DFT results

Calculations on the gas-phase oxidative addition Ir(C2H4)(acac) + CH3CH2I → Ir(C2H4)(C2H5)(acac)I (acac: acetylacetonate) with ωB97M-V//ωB97X-D3(BJ) (remark: this method missed its lab check on activation energies; backside and radical paths weren't searched) yield a H(TS) − H(separated reactants) at 298 K on the singlet (S = 0) surface of -41.2 kJ mol⁻¹.